DFT results

Zn3CdMgSe5 (No. 160) by SevenNet-0 (machine-learned potential) → lowest zone-center optical phonon frequency (negative if imaginary) 28.58 cm⁻¹
Al2Ni (No. 63) by DFT-HSE06 → formation energy -0.38 eV per atom